First-principles data

When NbSi2 (P6222) is measured, the formation enthalpy is -138.2 kJ/mol. NbSi2 (niobium disilicide) [P6/mmm] was studied in MACE-MPA-0 (machine-learned potential), where its formation energy equals -0.06 eV per atom.
Within LDA, Cd4SSe3 [Pmmm] (remark: doubtful) is found to have a density of states within about 0.2 eV of the Fermi level of 0.191 states/eV per atom.
Within SevenNet-0 (machine-learned potential), AlIn3O6 [R32] (R3 order with 38% unlike pairs) is found to have a bulk modulus of 161 GPa.
Within r2SCAN, rock-salt cadmium(II) telluride (-2.25% uniaxial strain along [110]) is found to have a density of states within about 0.2 eV of the Fermi level of 0.331 states/eV per atom, a mean Fermi velocity of 5.165 10⁵ m/s, an energy relative to the unstrained cell of 2.426 meV/atom and a uniaxial stress, positive in tension of -1.241 GPa.
In the lab, LiNbO3 (R3c) at ambient pressure shows a smallest direct gap of 3.8 eV (single crystal, optical absorption). LiNbO3 [R-3c] (at 12 GPa) was studied in HSE06@PBE, where its calculated smallest direct gap equals 4.753 eV.
Within WC, NaMg14Ta [P-6m2] is found to have a density of states within about 0.4 eV of the Fermi level of 0.525 states/eV per atom.
Within r2SCANh, Al4As3Sb [R3m] is found to have a calculated band gap of 1.49 eV.
Within revPBE, Pb3ZrHfSnO9 [Pm] (-0.5% uniaxial strain along [100]) is found to have a hole mass (harmonic mean over directions) of 0.798 m_e.